Simulation summary

Calculations on an In atom (bonded to 5 O; 3.61 Å from the defect) at an O vacancy (charge 0; the missing O was bonded to 4 In; nearest metals In at 1.7 Å, In at 1.9 Å, In at 2.4 Å, In at 2.7 Å and In at 3.6 Å) in a-InGaZnO (In:Ga:Zn = 2:1:1) with LAK on r2SCAN geometries (remark: such values missed their lab check, which had only other elements; a learned potential made the glass) yield a C_Q (e²qQ/h) of ¹¹⁵In of 161 MHz. Calculations on a lone Ag adatom at a step of Mo(110) whose edge runs along a close-packed row with PBEsol (remark: the same calculation in r2SCAN+rVV10 missed its lab check on barriers) yield a terrace migration energy for hopping, upper terrace of 0.179 eV, a diffusion barrier for hopping along the lower step edge of 0.224 eV, a downhill hopping barrier across the step, from the upper edge of 0.457 eV and an ES barrier for descent by hopping, E_saddle(step) − E_saddle(terrace) of 0.343 eV. Calculations on S substituting for Si at the (211) twin boundary in C11b MoSi2 (one solute atom per 0.85 nm²) with RPBE (remark: not checked against measurements) yield a change in ideal work of separation per segregant atom, Rice-Wang thermodynamic model, segregant at its most favourable site on either fracture surface (negative if embrittling) of -1.64 eV. With r2SCAN, we obtain for dissolved Cu in TaC (Fm-3m) (rich limits set by the pure elements or spontaneous vacancies, ignoring other compounds) (remark: this method missed its lab check) an equilibrium activation energy Q for diffusion via Ta vacancies in the Ta-rich limit, measured from its lowest-energy site of 7.12 eV, an equilibrium activation energy Q for diffusion via C vacancies in the Ta-rich limit, measured from its lowest-energy site of 2.74 eV, an equilibrium activation energy Q for diffusion via Ta vacancies in the C-rich limit, measured from its lowest-energy site of 6.18 eV and an equilibrium activation energy Q for diffusion via C vacancies in the C-rich limit, measured from its lowest-energy site of 4.33 eV. Calculations on zinc at the silicon position in sinoite (Si2N2O) (charge 0, spin 1, about C1 symmetry, nucleus: N with 2 Si at 1.66 to 1.67 Å and 1 Zn at 1.92 Å, 3.03 Å from the atom with the most spin) with HSE06 yield a ¹⁴N Fermi contact hyperfine constant of 6.63 MHz, a ¹⁴N anisotropic hyperfine constant b (A∥ = a + 2b) of 1.65 MHz, a quadrupolar coupling constant CQ for nitrogen-14 of -1.86 MHz, a nuclear quadrupole coupling asymmetry η of 0.15, a local spin population from Voronoi analysis of 0.062 electrons and a Ns↑ − Ns↓ in the atom's PAW sphere of 0.005 electrons. With PBEsol on rescaled r2SCAN geometries, we obtain for an unsupported Ø 0.42 nm nanowire with [001] axial orientation, made of IrSi (Pnma) (Ir3Si3 per period, 6 atoms in total) (remark: partly reconstructed from the ideal cut) a calculated bandgap of 0.18 eV. With r2SCAN, we obtain for Au on Mg's site in MgO (Fm-3m) (charge -1) an Au self-force constant (same in all directions) of 7.1 eV/Å². Calculations on atomic C adsorbed on Al/Sc-terminated Al3Sc(111) precovered with 13.8 Al per nm² (periodic surface cell of 1.16 square nanometres) with rev-vdW-DF2 yield a net charge of the adsorbed species by Bader analysis of -2.57 e, a Δφ on adsorption of 0.00 eV and a largest harmonic frequency of the adsorbed species of 661 cm^-1. With r2SCAN+rVV10, we obtain for the reaction HfCl4 → HfCl4* (between the inhibitors) at a full inhibitor layer of aniline (bound by aniline + OH* → C6H6N* + H2O; 3.6 per nm²) on wurtzite CoO(0001) with 5.7 bridging OH per nm² (a model of cobalt's native oxide) (1.40 nm² cell) (remark: not checked against measurements; a lower path may exist; the top may be a constrained point on the way into the layer) a saddle-point energy relative to the isolated reactants of -0.67 eV and a ΔE‡ (from the adsorbed state) of 1.81 eV. With rev-vdW-DF2//r2SCAN+rVV10, we obtain for the reaction SiHCl3(g) → SiCl3* + H* (dissociative adsorption) at neighbouring atoms of two dimers in one row (bare Si and bare Si) on otherwise hydrogen-terminated Si(001) 2x1 surface (2.36 nm² simulation cell) (remark: r2SCAN+rVV10 missed its lab check on barriers) a transition-state energy relative to the adsorbed state of -0.03 eV, an energy of the transition state above the separated reactants of -0.43 eV, a reverse activation energy of 2.22 eV and an effective energy barrier (largest climb from any state to any later state on the path) of 0.00 eV. With HSE06 ΔSCF on r2SCAN geometries, we obtain for a metal with a share of the trapped electrons at interstitial H (charge -1; with two electrons trapped on metals) in amorphous In-Ga-Zn oxide (In:Ga:Zn = 1:2:1) (remark: not checked against measurements; a learned potential made the glass; without the cell's charged background, about 0.2 eV higher per unit of positive charge; some sites may ionize in a larger cell; most sites include a lasting rearrangement of the glass; most sites are probably less stable than at charge +1) a ΔEB(Ga 2p) relative to the Ga average in the defect-free film (mean of 8 sites where the atom is Ga) of -0.60 eV, a lowest Ga 2p binding energy shift among 8 Ga sites with respect to the Ga average in the defect-free film of -1.16 eV, a Ga 2p core-level binding energy shift relative to the Ga average in the defect-free film (maximum over 8 sites where the atom is Ga) of -0.09 eV, a ΔEB(In 3d) relative to the In average in the defect-free film (mean of 14 sites where the atom is In) of -0.52 eV, a lowest In 3d binding energy shift among 14 In sites with respect to the In average in the defect-free film of -1.04 eV and an In 3d core-level binding energy shift relative to the In average in the defect-free film (maximum over 14 sites where the atom is In) of 0.05 eV. Calculations on the gas-phase formation of H⁻ and CHF2CF2CHF from the loosely held adduct CHF2CF2CH2F⁻ (parent molecule: 1,1,2,2,3-pentafluoropropane) with ωB97M-V//ωB97X-D3(BJ) (remark: not checked against measurements; the ion is at best metastable) yield a reaction energy for dissociation at 0 K of 3.49 eV.